Computed values

PBEsol on r2SCAN+rVV10 geometries gives a free-standing (001) film of 6 cation layers cut from monoclinic (P21/c) HfO2 (2×1 cell, bare, doped with 2 N for O and 1 O vacancy per 53 Å² cell, dopants in the second cation layer) (remark: not checked against measurements) a nitrogen incorporation energy with uptake of NH3 and release of H2O of 3.032 eV per N and a change in vacuum-level offset upon doping (face nearer the dopants minus far face) of -0.16 eV.